With r2SCAN, we obtain for CaPd3O4 (space group Pm-3n, #223) a total magnetic moment per atom of 0.00 Bohr magnetons per atom.